Crystal	Symmetry	Functional	Remark	ΔH$_{mix}$ relative to ScBiTe (P4/nmm) and ScBiSe (P4/nmm) [meV per atom]
tetragonal ordered ScBiTe$_{0.5}$Se$_{0.5}$	P4mm	HSE	doubtful: it includes the strain energy of another functional's geometry	22.42
tetragonal ordered ScBiTe$_{0.75}$Se$_{0.25}$	I4mm	HSE12s	doubtful: it includes the strain energy of another functional's geometry	14.00